Computed values

compound, symmetry, case, method, remark, result
InAgSeTe, "R3̄m, #166", -, PET-OMat-S (machine-learned potential), -, C11 38.26 GPa; C12 53.66 GPa; C13 13.77 GPa; C33 34.32 GPa; C44 3.18 GPa
Ge₂BiSbTe₅, "Cm, #8", -, SG4, -, enthalpy of formation -0.09 eV/atom
MoW₂, "Cmme, #67", on the lattice of TaW2, rMS-RPBEl, -, mean density of states in a window of roughly ±0.2 eV centred on E_F 0.518 states/eV per atom
Ga₂AlN₂P, "Imm2, #44", -, WC, -, enthalpy of formation -0.51 eV/atom
zinc-blende SiGe, "F4̄3m, #216", +2.4% uniaxial strain along [001], LDA, -, strain energy 4.286 meV atom⁻¹; uniaxial stress (tension positive) 2.803 GPa
Mn₂Ge, "P6₃/mmc, #194", "+1% biaxial strain in the (0001) plane, other dimensions held", r²SCAN, -, lowest optical-branch frequency at the BZ center (negative for an imaginary mode) 112.9 1/cm
Mg₂AuAl₃, "R3̄m, #166", -, HSE, doubtful: it includes the strain energy of another functional's geometry, enthalpy of formation -0.19 eV/atom
Nb₂Co, "Fmmm, #69", -, optB88-vdW, -, mean density of states in a window of roughly ±0.2 eV centred on E_F 1.162 states/eV per atom; avg. Fermi velocity v_F 3.069 10⁵ m/s; spin polarization near E_F -3.34 %; maximum site-projected spin moment 0.167 Bohr magnetons